Computed values

At the r2SCAN meta-GGA level, Cu<sub>2</sub>Ir<sub>7</sub>La<sub>3</sub> in R-3m, rhombohedral shows a real relative permittivity (n² − k²) at 633 nm of -9.3 and an imaginary part of the dielectric constant at a wavelength of 633 nm of 28.

At the r2SCAN meta-GGA level, Ni<sub>6</sub>Ge<sub>2</sub>Si in P-62m, hexagonal shows a real relative permittivity (n² − k²) at 633 nm of 0.12 and an imaginary part of the dielectric constant at a wavelength of 633 nm of 27.